Calculated properties

At the r2SCAN+rVV10 on r2SCAN geometries level, one impact of a neutral 35 eV Ar atom on clean (100) surface of TiN (incident along the normal, aimed at a point 0.1 Å from the highest atom, which is N, on a line that passes 0.10 Å from N at the top and 0.10 Å from Ti 2.2 Å below the top, slab at 0 K, at the moment of the greatest force on the projectile) (remark: not checked against measurements; one trajectory, not a mean) shows a potential energy (relative to the slab at rest and the projectile far away) of 17.55 eV.
At the RPBE on r2SCAN geometries level, one impact of a neutral 75 eV Ar atom on fluorinated m-HfO<sub>2</sub>(-111) (18.3 F/nm²) (incident along the normal, aimed at a point 0.1 Å from the highest atom, which is F, on a line that passes 0.08 Å from F 1.8 Å above the top and 0.69 Å from Hf at the top, slab at 0 K, at the moment of the greatest force on the projectile) (remark: not checked against measurements; one trajectory, not a mean) shows a potential energy (relative to the slab at rest and the projectile far away) of 32.91 eV.
At the PBEsol on r2SCAN geometries level, one impact of a neutral 35 eV Ar atom on restructured bare β-Si<sub>3</sub>N<sub>4</sub>(0001) surface (incident along the normal, aimed at a point 0.1 Å from the middle of the widest gap between the top atoms, on a line that passes 0.24 Å from N 1.7 Å below the top and 1.54 Å from Si 1.9 Å below the top, slab at 0 K, at the moment of the greatest force on the projectile) (remark: not checked against measurements; one trajectory, not a mean) shows a potential energy (relative to the slab at rest and the projectile far away) of 11.80 eV.
At the r2SCAN meta-GGA level, one impact of a neutral 5 eV F atom on F-passivated 2×1 Si(100) surface with each dimer atom capped by a single F (incident along the normal, on a line that passes 1.31 Å from Si 2.5 Å below the top and 0.63 Å from Si 3.9 Å below the top, slab at 0 K, at the moment of the greatest force on the projectile) (remark: not checked against measurements; one trajectory, not a mean) shows a potential energy (relative to the slab at rest and the projectile far away) of -0.01 eV.